Task: estimate the DFT-r2SCAN result for Ga6Mg2Sc (P6/mmm).
Answer: width of the photon-energy range with hyperbolic dispersion 0.00 eV and mean imaginary dielectric constant ε₂ due to interband transitions at wavelengths of 800 to 2500 nm 55